At the r2SCAN-D4/SMD//B3LYP-D4 level, the aqueous cleavage of the Sn-O bond of Sn(CH3)(OH)2-OSn(OH)2CH3 (a cluster model of a tin-oxo resist) by H2O2 (keeping its O-O bond) (3 extra explicit H2O, [etchant] = 1 M, incoming ligand coordinates to the metal first) (remark: this method missed its lab check; the metal has fewer neighbors than in many solids, so may react far more easily than its film; the metal may hold too few waters; ωB97M-V's barriers on metals are below measured ones; forms with a further bridge, which can be much lower, were left out) shows a ΔG‡ at 25 °C (maximum rise in G from the reactants or any prior minimum) of 27.3 kJ mol⁻¹ and a log10 of the Eyring rate constant per bond (s⁻¹) at 25 °C and 1 M etchant of 8.0.
At the HSE06 level, the F_O defect in a-In-Ga-O (In/Ga = 3/1) (site-averaged, E<sub>F</sub> at the CBM, relative to ½F<sub>2</sub> and ½O<sub>2</sub>) (remark: a learned potential made the glass; not checked against measurements; some sites trap no further electrons) shows a charged-state formation energy (q = +1) of -1.11 eV.
According to HSE06 + one-dimensional multiphonon theory, the Ga-vacancy pair (Ga<sub>Zn</sub>–V<sub>O</sub>) in monoclinic InGaZnO<sub>4</sub> (IGZO) [#10] (ordered-cation model, O site with local environment In×3, Zn×1, mean 2.12 Å, N↑ − N↓ equivalent to 0 μB at q = +3 and 1 μB at q = +2) (remark: one charge is never the lowest (negative U); the pair isn't bound at some charges; from an extrapolated curve; near or past the s-wave limit, so it only shows fast capture; such values missed their lab check badly, and real capture can be far faster) has a direct NMP electron capture cross section, 300 K, charge state +3 of 1e-11 cm², a direct NMP electron capture cross section, 150 K, charge state +3 of 2.3e-11 cm², a direct NMP electron capture cross section, 450 K, charge state +3 of 6.3e-12 cm², an electron trapping coefficient at 300 K via direct multiphonon emission, trap charge state +3 prior to capture of 0.00024 cm³/s and an activation energy of the electron capture cross-section near 300 K, charge state +3 of -0.03 eV.
According to RPBE//rev-vdW-DF2, cleavage of hydrogen from surface-bound CH<sub>3</sub>CH<sub>2</sub>CH<sub>2</sub>, with CH<sub>3</sub>CHCH<sub>2</sub> and H both staying adsorbed, on tetragonal WSi<sub>2</sub>(112) terminated by silicon (remark: the barrier may be too low, as DFT didn't follow the whole path) has a reaction barrier measured from the adsorbed reactant of 1.90 eV.
According to rev-vdW-DF2//r2SCAN+rVV10, the reaction MoO2Cl2 → MoOCl2* + O* at a full inhibitor layer of methanesulfonic acid (bound by MeSO3H → CH3SO3* + ½ H2; 5.9 per nm²) on clean (110) facet of Mo (1.54 nm² surface unit cell) (remark: not checked against measurements; an inhibitor lifts off the surface, over an unknown barrier; includes a rearrangement of the surface; the inhibitors move aside, over an unknown barrier; the top may be a constrained point on the way into the layer) has a transition-state energy referenced to the reactants at infinite separation of 0.65 eV and a ΔE<sub>TS</sub>, inhibited minus uninhibited surface, each at its best site of 5.29 eV.
According to CCSD(T)//ωB97X-D3(BJ), the gas-phase dissociative ionization e⁻ + GeH(OH)3 → GeH(OH)2⁺ + OH + 2 e⁻ (remark: not checked against measurements) has a thermodynamic threshold (T = 0 K) of 12.03 eV.
At the optB86b-vdW level, a bilayer of WSSe (Se-W-S from the bottom) on MoSSe (Se-Mo-S from the bottom) sliding from AbA BcB to AbA CaC stacking (sites lettered from the bottom, anions in capitals, strained to a common lattice) (remark: not checked against measurements; sensitive to the choice of valence shells) shows an interlayer binding energy (BE) for the stacking sequence AbA CaC of 25.55 meV Å⁻², an interlayer slip barrier from AbA CaC stacking of 20.12 meV per unit cell, a barrier height per area ΔE/A for sliding out of AbA CaC stacking of 2.229 meV Å⁻², a sliding barrier (out of AbA BcB stacking) of 11.76 meV per unit cell and a peak shear stress between the layers on leaving the AbA CaC registry of 571 MPa.
According to rev-vdW-DF2, an ordered monolayer of the carboxylic acid C7H5F9O2 (R-COOH → RCOO* + ½ H2, R = 1H,1H,2H,2H-perfluorohexyl) on clean Cu(111) single-crystal surface (remark: this kind of calculation missed its lab check) has a surface density that minimises the energy per adsorbed molecule (2.6, 3.04 and 3.64 compared) of 3.04 molecules/nm².
According to r2SCAN+rVV10, the reaction Si(nPr)Cl3 → SiC3H7Cl* + Cl* + Cl* (in which further bonds part too; Si(nPr)Cl3 = trichloro(propyl)silane) on clean (110) facet of W (1.13 nm² surface unit cell) has a Bader charge on the reacting W atom in the transition state of 0.09 e, a Bader charge on the reacting Si atom in the transition state of 2.80 e and a Bader charge on the reacting Cl atom in the transition state of -0.79 e.
At the ωB97M-V/SMD//B3LYP-D4 level, the aqueous cleavage of the Si-O bond of Si(CH3)3-OSi(OH)3 (a cluster model of a silylated oxide or low-k film) by HF with acetic acid (associative reaction path, 1 M etchant as a preformed complex, 3 added explicit waters) (remark: this method missed its lab check; the change with temperature is unreliable) shows a ΔG‡ at 80 °C (maximum rise in G from the reactants or any prior minimum) of 104.0 kJ mol⁻¹ and a base-10 logarithm of the per-bond Eyring rate in s⁻¹ at 80 °C and a pre-associated etchant concentration of 1 mol L⁻¹ of -2.5.
According to PBE0-D3(BJ)//ωB97X-D3(BJ), the gas-phase dissociative ionization e⁻ + AcOnBu → CH3CH2CH2CH2O + CH3CO⁺ + 2 e⁻ (parent molecule: butyl acetate) has a thermodynamic threshold (T = 0 K) of 11.14 eV.
According to HISS, a Si dangling bond (backed by two Si and one O) near the interface of HfO2/SiO2 on Si(001) (0.5 Å into the Si from interface 4, the lower (001) face of Si against SiO2, total charge +1, reaction: Si-H + H on an anion → bare Si + H2) (remark: one path at one site in one model; the reactants have a lower arrangement; the same calculation in HSE06 missed its lab check) has an IS energy vs. isolated DB⁰ + H<sub>2</sub>(g) + h⁺ at the Si VBM of -0.89 eV.